compound  symmetry  case  functional  remark  net spin moment of the cell [μB]  largest spin moment on one atom [μB]
orthorhombic InAl4P4As  Imm2, no. 44  neutral missing aluminum atom (v_Al) (site 2 of 4), periodic cell with 30 atoms  DFT (PBEsol)  doubtful  0.479  0.082
cubic Rb2LiInF6  Fm-3m, no. 225  neutral missing rubidium atom (v_Rb), periodic cell with 40 atoms  RS-DDH  -  1  0.053
β-gallium selenide  P6_3/mmc, no. 194  vanadium replacing gallium, 1 in every 16 substituted  r2SCAN+D3(BJ)-ATM  -  2  1.917
monoclinic SrBeF4 (strontium fluoroberyllate)  P2_1/c, no. 14  lithium replacing beryllium (Li_Be), 1 in every 8 substituted  DFT (PBEsol)  -  1  0.244
rutile SnO2  P42/mnm  Mo substituting for Sn, 1 in 8  rSCAN  -  1.969  1.671
trigonal In3Ga3As2Sb4  P3m1, no. 156  neutral missing indium atom (v_In) (site 1 of 3), periodic cell with 36 atoms  r2SCAN+D3(BJ)  doubtful  0.333  0.047
CsLiCdO2  C2/m  neutral Cd vacancy, 30-atom cell  vdW-DF-cx  -  2  0.371
Sn2HfF8  -  neutral missing fluorine atom (v_F) (site 3 of 3) in a sheet, periodic cell with 33 atoms  r2SCAN+D3(BJ)  -  1  0.117